{"formula": "ZnNiP2O7", "sg": "P21/c", "xc": "r2SCAN+U", "effective mass of holes in the b direction [m_0]": 3.6, "c-axis hole mass mh,c [m_0]": 6.3}